Ag at the Σ11 STGB (boundary plane (113), tilt axis [1-10]) in fcc Ir, 1.17 solute atoms/nm² | RPBE (remark: the same calculation in r2SCAN missed its lab check) | ΔE_seg of the lowest-energy segregation site vs. the most stable bulk Ir site (negative = favourable): -0.43 eV